DFT results

monoclinic MoBa<sub>3</sub>O<sub>6</sub> (P2<sub>1</sub>/c, #14) was studied in r²SCAN shifted to the HSE06 gap, where its optical absorption edge at 1 μm⁻¹ (direct transitions only) equals 3.90 eV, its computed onset–gap separation (E<sub>onset</sub> − E<sub>gap</sub>) equals 0.38 eV, its optical absorption edge at 10 μm⁻¹ (direct transitions only) equals 4.21 eV, its α at 589 nm (direct transitions only) equals 0.00 per μm and its theoretical maximum power conversion efficiency of a 0.5 μm thick solar cell from direct absorption equals 0.2 %.

monoclinic Ac<sub>2</sub>O<sub>6</sub>S (C2/c, #15) was studied in r²SCAN shifted to the HSE06 gap, where its optical absorption edge at 1 μm⁻¹ (direct transitions only) equals 6.59 eV, its computed onset–gap separation (E<sub>onset</sub> − E<sub>gap</sub>) equals 0.33 eV, its optical absorption edge at 10 μm⁻¹ (direct transitions only) equals 7.50 eV, its α at 589 nm (direct transitions only) equals 0.00 per μm and its theoretical maximum power conversion efficiency of a 0.5 μm thick solar cell from direct absorption equals 0.0 %.

trigonal GaCdAgF<sub>6</sub> (P-31c, #163) was studied in r²SCAN shifted to the HSE06 gap, where its optical absorption edge at 1 μm⁻¹ (direct transitions only) equals 4.29 eV, its computed onset–gap separation (E<sub>onset</sub> − E<sub>gap</sub>) equals 0.62 eV, its optical absorption edge at 10 μm⁻¹ (direct transitions only) equals 7.24 eV, its α at 589 nm (direct transitions only) equals 0.00 per μm and its theoretical maximum power conversion efficiency of a 0.5 μm thick solar cell from direct absorption equals 0.0 %.

KBaAsS4 (P21/m) was studied in r²SCAN+rVV10 shifted to the HSE06 gap, where its optical absorption edge at 1 μm⁻¹ (direct transitions only) equals 3.02 eV, its computed onset–gap separation (E<sub>onset</sub> − E<sub>gap</sub>) equals 0.10 eV, its optical absorption edge at 10 μm⁻¹ (direct transitions only) equals 3.95 eV, its α at 589 nm (direct transitions only) equals 0.00 per μm and its theoretical maximum power conversion efficiency of a 0.5 μm thick solar cell from direct absorption equals 4.2 %.